Simulation summary

We ran r²SCAN on Zn2SiSe4 [I-42m] and found that its rms displacement along one axis at 298 K (Zn) is 0.114 Å, its rms displacement along one axis at 298 K (Si) is 0.095 Å and its rms displacement along one axis at 298 K (Se) is 0.101 Å.

When n-type conduction in tantalum oxyphosphate [Pnma] is calculated with HSE06+SOC, the Seebeck coefficient at 300 K (doping 1e+18 per cm³) is -632 μV/K, the Seebeck coefficient at 300 K (doping 1e+19 per cm³) is -435 μV/K, the Seebeck coefficient at 300 K (doping 1e+20 per cm³) is -249 μV/K and the Seebeck coefficient at 300 K (doping 1e+21 per cm³) is -77 μV/K.

We ran HSE06+SOC on n-type conduction in copper aluminum disulfide [P-4m2] and found that its Seebeck coefficient at 900 K (doping 1e+18 per cm³) is -538 μV/K, its Seebeck coefficient at 900 K (doping 1e+19 per cm³) is -348 μV/K, its Seebeck coefficient at 900 K (doping 1e+20 per cm³) is -198 μV/K and its Seebeck coefficient at 900 K (doping 1e+21 per cm³) is -114 μV/K.

When BaSrPdF6 [Aea2] is calculated with r²SCAN, the isochoric specific heat at 298 K is 0.448 J/(g K).

When MnInTeO6 [Pc] is calculated with r2SCAN+U and HSE06, the largest shear thickness coupling k2 is 4.6 %, the largest clamped film e31f is 1.15 C/m² and the largest harvesting figure is 10.8 GPa.

We ran r2SCAN+rVV10 on CuAlP2S6 [R3] (at 600 K) and found that its median speed (heat carriers along the best direction) is 3.2 km/s and its median lifetime (heat carriers along the best direction) is 8.3 ps.

We ran r2SCAN+SOC on hole-type charge carriers in Sr2ZnGe2O7 melilite (remark: The holes are so heavy that they may hop rather than move in bands, which the calculation assumes) and found that its Seebeck coefficient at 600 K (doping 1e+18 per cm³) is 844 μV/K, its Seebeck coefficient at 600 K (doping 1e+19 per cm³) is 646 μV/K, its Seebeck coefficient at 600 K (doping 1e+20 per cm³) is 448 μV/K and its Seebeck coefficient at 600 K (doping 1e+21 per cm³) is 254 μV/K.

We ran HSE06+SOC on hole-type charge carriers in Sr2(O2)F2 [C2/m] and found that its highest power factor over relaxation time (300 K) is 8.4 ×10¹⁰ W/(m K² s), its highest power factor over relaxation time (600 K) is 14 ×10¹⁰ W/(m K² s) and its highest power factor over relaxation time (900 K) is 20 ×10¹⁰ W/(m K² s).

We ran r2SCAN+U on Ca2MnTa2O8 [C2/c] (300 K) and found that its lattice thermal conductivity is 2.1 W/(m K), its isotopically pure lattice thermal conductivity is 2.1 W/(m K), its lattice thermal conductivity in 100 nm grains is 1.8 W/(m K), its lattice thermal diffusivity is 0.81 mm²/s, its isochoric heat capacity is 2.55 MJ/(m³ K) and its heat capacity weighted anharmonic linewidth percent of frequency is 3.9.

We ran r²SCAN on La2Ta2O7F2 [C2/m] and found that its rms displacement at 298 K (O, a) is 0.091 Å, its rms displacement at 298 K (O, b) is 0.085 Å, its rms displacement at 298 K (O, c) is 0.085 Å, its rms displacement at 298 K (F, a) is 0.111 Å, its rms displacement at 298 K (F, b) is 0.094 Å and its rms displacement at 298 K (F, c) is 0.095 Å.

When MgZnTe2 [Pmn21] is calculated with r2SCAN+rVV10 and r2SCAN, the elastic constant (C44) is 24.5 GPa, the elastic constant (C55) is 24.1 GPa and the elastic constant (C66) is 10.8 GPa.

We ran r2SCAN+rVV10 on cadmium chloride [R-3m] and found that its rms displacement along one axis at 0 K (Cd) is 0.047 Å and its rms displacement along one axis at 0 K (Cl) is 0.059 Å.

We ran r²SCAN on Ba4YSbO8 [Cmmm] (remark: has imaginary modes) and found that its electronic permittivity is 3.86, its refractive index is 1.97, its birefringence is 0.040, its reflectance below the gap is 0.106, its electronic polarisability is 27.9 Å³ per formula unit and its highest polar longitudinal frequency is 695 cm-1.

We ran r2SCAN+SOC on hole-type charge carriers in InGa3O6 [P-1] (remark: The holes are so heavy that they may hop rather than move in bands, which the calculation assumes) and found that its Seebeck coefficient at 300 K (doping 1e+18 per cm³) is 793 μV/K, its Seebeck coefficient at 300 K (doping 1e+19 per cm³) is 595 μV/K, its Seebeck coefficient at 300 K (doping 1e+20 per cm³) is 396 μV/K and its Seebeck coefficient at 300 K (doping 1e+21 per cm³) is 199 μV/K.

When Sr5Br8Cl2 [P4/n] (300 K) is calculated with r2SCAN+rVV10, the frequency below which heat is carried in 100 nm grains (50%) is 32 cm-1 and the frequency below which heat is carried in 100 nm grains (90%) is 105 cm-1.

We ran r2SCAN+rVV10 on BaZn2As2 [Fddd] (300 K) and found that its median free path (heat carriers) is 14 nm, its median speed (heat carriers) is 1.9 km/s and its median lifetime (heat carriers) is 6.6 ps.